Computed values

Crystal	Symmetry	Method	Remark	CBM effective mass [m₀]
LiBeSb	P4/nmm	mBJ	doubtful	0.63